Calculations on FeRh₃AlGa (#139) with GGA-PBEsol yield an energy of mixing from FeRh3Al2 and FeRh3Ga2 in the P4/mmm structure of -0.022 meV/atom, a Poisson's ratio (Hill average) of 0.317, a longitudinal speed of sound in a polycrystal of 5.901 km/s, a transverse speed of sound in a polycrystal of 3.052 km/s and an elastic Debye temperature of 431.0 K.